{"compound": "AlN (aluminium nitride)", "system": "Ni interstitial, in the most stable geometry along its diffusion pathway", "method": "HSE", "remark": "not checked against measurements", "lowest principal value of the elastic dipole (positive if it expands the crystal) (charge 0) [eV]": 13.2, "middle principal value of the elastic dipole (positive if it expands the crystal) (charge 0) [eV]": 14.1, "highest principal value of the elastic dipole (positive if it expands the crystal) (charge 0) [eV]": 14.1}
{"compound": "CH3C(CH3)NH* → CH3C(CH3)N* + H* on Mo(110)", "method": "harmonic transition-state theory on RPBE//rev-vdW-DF2", "log10 of the forward rate constant in s⁻¹ (200 °C)": 9.2, "log10 of the forward rate constant in s⁻¹ (300 °C)": 10.0, "log10 of the forward rate constant in s⁻¹ (400 °C)": 10.6, "log10 of the backward rate constant in s⁻¹ (300 °C, per site at unit coverages)": -0.9, "log10 of the reaction probability per collision from the gas (300 °C)": -1.2}